Calculated properties

crystal	symmetry	case	theory	remark	⁶³Cu anisotropic hyperfine constant b (A∥ = a + 2b) [MHz]
MgO	-	Cu on the Mg site (Cu(Mg)), charge +1, spin 1, about Oh symmetry, nucleus: Cu with 6 O at 2.03 Å, part of the defect and with the most spin	PBEsol on HSE06 geometries	transition-metal guests' couplings missed their lab check; the orbital term is left out, and may be large	0.00
bixbyite Y2O3	-	Cu on the Y site (Cu(Y)), charge 0, spin 1, on the Y site with 6 O at a mean 2.28 Å, about S6 symmetry, nucleus: Cu with 6 O at 2.13 Å, part of the defect and with the most spin	DD-PBE0 on HSE06 geometries	transition-metal guests' couplings missed their lab check; the orbital term is left out, and may be large	-23.7
ZnO	-	Cu–Al complex (Cu(Zn)–Al(Zn)), charge +1, spin 1/2, about Cs symmetry, nucleus: Cu with 4 O at 1.92 to 2.18 Å, part of the defect and with the most spin	DD-PBE0 on HSE06 geometries	transition-metal guests' couplings missed their lab check; the orbital term is left out, and may be large	-284
monoclinic HfO2	P21/c	Al on Hf's site next to interstitial Cu, charge +1, spin 1/2, about C1 symmetry, nucleus: Cu with 5 O at 1.90 to 2.30 Å, 1 Al at 2.49 Å and 1 Hf at 2.69 Å, part of the defect and with the most spin	DD-PBE0 on HSE06 geometries	transition-metal guests' couplings missed their lab check; the orbital term is left out, and may be large	-260